DFT results

Q: What does DFT (LDA) give for a neutral Ge-site vacancy (next to 4 Sn) in SnGeSi [P3m1, no. 156] (24-atom host supercell, chemical potentials taken from the elemental phases)?
A: The formation energy E_f is 1.63 eV.

Task: estimate the vdW-DF-cx result for a neutral Ti-site vacancy (site 2 of 2) in hafnium titanium silicide (HfTi3Si8) [C222, no. 21] (36-atom host supercell, chemical potentials taken from the elemental phases) (remark: doubtful: it includes the strain energy of another functional's geometry).
Answer: formation energy E_f 4.08 eV